| Crystal | Case | Functional | Remark | Result |
|---|---|---|---|---|
| SiH₂Cl₂ adsorbate on the CoSi(100) slab with mixed Co–Si termination and a pre-existing Cl adlayer of 8.5 atoms/nm² | supercell area of 1.17 nm² | r2SCAN+rVV10//rev-vdW-DF2 | the same calculation in rev-vdW-DF2 missed its lab check on clean surfaces; the surface itself rearranges; it may split as it lands; an adsorbed state may be short-lived; the slab's lower magnetic state isn't used; it binds differently on the clean surface | change in adsorption energy from the clean surface (positive if weaker) 1.55 eV |
| aqueous oxidation of the Si-Si bond of Si(BH3⁻)(SiH3)(OH)-SiH3 (a cluster model of silicon with boron) by HO2⁻ | stepwise oxidation mechanism, 3 additional explicit waters, etchant concentration 1 mol/L | PBE0-D3(BJ)/SMD//B3LYP-D4 | this method missed its lab check; continuum solvation is poor at so high a charge | Gibbs energy of the reactant complex relative to the separated reactants (25 °C) 12.7 kJ/mol; Gibbs energy of the first transition state relative to the separated reactants (Si-O forms, 25 °C) 38.5 kJ/mol; Gibbs energy of the intermediate relative to the separated reactants (with the bond whole, 25 °C) 34.1 kJ/mol; Gibbs energy of the second transition state relative to the separated reactants (Si-O forms, Si-Si breaks and O-O breaks, 25 °C) 54.0 kJ/mol; Gibbs energy of the product complex relative to the separated reactants (25 °C) -483.2 kJ/mol |
| transition state for the gas-phase ligand-exchange reaction MoO₂Br₂ + SiH₂I₂ → MoO₂BrI + SiH₂BrI | singlet-state reaction | ωB97X-D3(BJ) | - | magnitude of the imaginary frequency 88 cm-1; total Hirshfeld charge on the first reactant's atoms -0.05 e |
| two H trapped at one O vacancy in amorphous In–Ga–O with an In:Ga cation ratio of 2:1 | - | HSE06 | a learned potential made the glass; not checked against measurements; in r2SCAN it would probably ionise first at most sites | standard deviation over sites of the lowest single-hop barrier (charge 0, H moves among the metals) 0.48 eV |
| amorphous In-Ga-Zn-O (In:Ga:Zn = 3:2:1) | Zn atom (bonded to 5 O; 2.47 Å from the defect) at interstitial H (charge -1; as a hydroxyl; nearest metals Zn at 2.5 Å, Ga at 2.5 Å, In at 2.7 Å, In at 2.8 Å and Ga at 3.0 Å) | r²SCAN | not checked against measurements; a learned potential made the glass; metals trap two of the electrons, and in HSE06 such forms are almost never as stable as charge +1; without the cell's charged background, about 0.2 eV higher per unit of positive charge; with the core hole its sign may differ | initial-state Zn 1s binding-energy shift (relative to its element's mean in the defect-free film) -0.59 eV; initial-state Zn 1s binding-energy shift (relative to the same atom without the defect) -0.51 eV |
| bare Mo(110) | inhibitor layer of butanoic acid (bound by nPrCOOH → C4H7O* + O* + ½ H2), 1.54 nm² cell | optB88-vdW//r2SCAN+rVV10 | r2SCAN+rVV10 missed its lab check on layers' densities and losses; the first product reacted further | reaction energy per added molecule (from 0 to 0.7 per nm²) -3.86 eV; reaction energy per added molecule (from 0.7 to 1.3 per nm²) -3.84 eV; reaction energy per added molecule (from 1.3 to 2 per nm²) -3.83 eV; reaction energy per added molecule (from 2 to 2.6 per nm²) -3.41 eV; reaction energy per added molecule (from 2.6 to 3.3 per nm²) -2.85 eV; reaction energy per added molecule (from 3.3 to 3.9 per nm²) -2.69 eV |
| model 3 of the polar SiO₂/4H-SiC interfaces | Si atom (bonded to 4 C at 1.80 to 1.92 Å; 1.8 Å from the defect's centre; 1.3 Å into the 4H-SiC from the interface at the C face (000-1) of 4H-SiC) at a C dangling bond (backed by three Si) (charge -1; 0.7 Å into the 4H-SiC from the interface at the C face (000-1) of 4H-SiC) in a stack | PBEsol ΔSCF on HSE06 geometries | atoms' shifts narrowly missed their lab check; one small model of the interface; the frozen core made Si's shifts 12% too large in test molecules | core-level Si 2p binding-energy shift (relative to the same atom without the defect) -0.93 eV; initial-state part of the Si 2p shift (relative to the same atom without the defect) -0.91 eV; final-state (screening) part of the Si 2p shift (relative to the same atom without the defect) -0.02 eV |
| polar orthorhombic Hf₀.₅Zr₀.₅O₂ (space group 29) with cation-site Y at 6.25% and compensating O vacancies on 1.56% of the O sublattice | (001) film, ε_xx = ε_yy = +3%, single SQS cell (Hf₁₅Zr₁₅Y₂O₆₃) | LDA | not checked against measurements | mean static permittivity (at fixed strain) 26.1; static permittivity normal to the film (at fixed strain) 26.6; mean optical permittivity 5.24; static permittivity along the long axis a (at fixed strain) 22.0; static permittivity along b (at fixed strain) 29.8; static permittivity along the polar axis c (at fixed strain) 26.6 |